Calculated properties

reaction Rh(CH2CHCHCH2)(Cp)* → Rh(cyclo[CCHCHCHCH])(CH2CHCHCH2)* + H* on Rh(100) | rev-vdW-DF2 (remark: this method missed its lab check; an adsorbate's ring lies on the surface, and has nearly left its metal; it probably has a faster way to split) | activation barrier from the adsorbed reactant: 0.47 eV
Ir(hfac)(CO)2(ads) → Ir(CF3C(O)CC(CF3)O)(CO)2(ads) + H(ads) on Ir(211) bearing 7.7 O atoms per square nanometre, 1.82 nm² cell, hfac: hexafluoroacetylacetonate | RPBE//rev-vdW-DF2 (remark: the barrier may be far too high, as the path may not begin at the reactant's lowest pose; the reactant is unbound in this method, so this means little) | activation barrier from the adsorbed reactant: 3.90 eV
the reaction Ru(CH2CHCHCH2)(CO)3* → Ru(CH2CHCHCH2)(CO)2* + CO* on Ru(0001) precovered with 7.5 NH per nm², 1.59 nm² cell | RPBE//rev-vdW-DF2 (remark: a ligand is bound by another atom than usual; the layer has a lower arrangement that the search missed; the reactant is unbound in this method, so this means little) | activation barrier from the adsorbed reactant: 0.08 eV
transfer of one hydrogen atom from CH3CH2I* to the surface, leaving CH2CH2I*, on Mo(110) initially covered with 2.3 Cp rings/nm², supercell area of 1.75 nm² | r2SCAN+rVV10//rev-vdW-DF2 (remark: the same calculation in rev-vdW-DF2 missed its lab check on clean surfaces' barriers; the saddle is mainly another motion than the bond's breaking; further bonds break past the saddle) | activation barrier from the adsorbed reactant: 0.17 eV